Simulation summary

| formula | symmetry | system | functional | remark | result |
|---|---|---|---|---|---|
| Hg₃Zn₃SeTe₅ | Pm | gold replacing mercury (site 3 of 3), 1 in 6 | PBEsol+D3(BJ) | doubtful: it includes the strain energy of another functional's geometry | substitution energy E_sub 1.0 eV |
| KSrRhH₆ | F4̄3m | - | hybrid DFT (HSE06) | - | unit-cell edge length a 7.743 Å; mass density 3.372 g/cc; ⟨dNN⟩ 1.902 Å; smallest interatomic separation 1.659 Å |
| La₃ZnN | R3̄c | (112̄0) slab, 3.5 Å film | DFT (PBEsol) | - | theoretical bandgap 0.0 eV |
| GaAl₄PAs₄ | Imm2 | (100) slab, 4.0 Å film | HLE17 | - | electron affinity (EA) 4.2 eV |
| SrSeO₄ | I4₁/a | (001) slab, 9.1 Å film | hybrid DFT (HSE06) | - | theoretical minimum direct band gap 5.804 eV |
| Ba₂SrO₃ | Fddd | chlorine replacing oxygen (site 1 of 2), 1 in 12 | DFT-LDA | doubtful: it includes the strain energy of another functional's geometry | substitution energy E_sub 2.2 eV |
| Cu₂InAlTe₄ | I4̄2m | (100) slab, 12.2 Å film | WC | - | E_vac − E_VBM 4.4 eV |
| WSiC₂ | R3m | (112̄0) slab, 4.6 Å film | DFT (PBEsol) | - | vacuum work function 4.7 eV |
| Ga4AlP4Sb | Cm | - | PBEsol+D3(BJ) | - | theoretical bandgap 0.0 eV |
| AgCu4In | F-43m | neutral Cu-on-Ag antisite, 24-atom cell, from the pure elements | hybrid DFT (HSE06) | doubtful: it includes the strain energy of another functional's geometry | formation energy 0.2 eV |
| Cr3Si-type Mo₃Si | - | lanthanum replacing molybdenum, 1 in 24 | hybrid DFT (HSE06) | doubtful: it includes the strain energy of another functional's geometry | substitution energy E_sub 4.1 eV |
| Cd₂Hg₂SSe₃ | R3m | phosphorus replacing selenium (next to 3 Cd and 1 Hg), 1 in 12 | PET-OMAD-S (machine-learned potential) | - | substitution energy E_sub 1.5 eV |
| LaNi₂BiAs | P4/nmm | - | WC | doubtful: it includes the strain energy of another functional's geometry | heat of formation -0.7 eV per atom |
| Ti3Si | Cmcm | - | DFT (r2SCAN) | doubtful: the cell's symmetry or starting geometry may have kept it from a lower structure | unit-cell edge length a 5.760 Å; unit-cell edge length b 9.543 Å; cell parameter along the c axis 4.496 Å |
| IrCo₂Ni | P4/mmm | manganese replacing cobalt, 12.5% Mn | DFT (r2SCAN) | - | DOS near EF (about ±0.4 eV) 0.846 states/eV per atom; spin polarization near the Fermi level -32.44 %; net spin magnetic moment per cell 23.43 μ_B; highest spin magnetic moment among all atomic sites 3.631 μ_B |
| Cu₂BiO₄ | C2/c | selenium replacing bismuth, 1 in 4 | HISS | - | net spin magnetic moment per cell 5 μ_B; highest spin magnetic moment among all atomic sites 0.763 μ_B |
| Ta₃Nb₅P₈ | P1 | germanium replacing phosphorus (site 1 of 5), 1 in 16 | DFT (r2SCAN) | - | substitution energy E_sub 1.9 eV |
| RuPdGa₂ | P4/mmm | (110) slab, 4.3 Å film | DFT (PBEsol) | - | vacuum work function 4.8 eV |
| PdAg | P6̄m2 | - | EAM (force field) | - | volume per atom 16 Å3/atom |
| In3PAs2 | Imm2 | - | LAK | doubtful: it includes the strain energy of another functional's geometry | heat of formation -0.4 eV per atom |
| PtAg₃ | Pm3̄m | - | optB88-vdW | doubtful: it includes the strain energy of another functional's geometry | heat of formation 0.0 eV per atom |
| Hf₅ZrAlAs₂ | Amm2 | - | HISS | - | theoretical bandgap 0.0 eV |
| HfRuCo₂B | P2/m | silver replacing ruthenium, 1 in 6 | DFT (r2SCAN) | - | substitution energy E_sub 2.9 eV |
| Ba₂CdB₂O₆ | - | (100)-oriented film, about 8 Å thick, with Pb for the outermost Ba | PBEsol+SOC | - | E_vac − E_VBM 5.6 eV |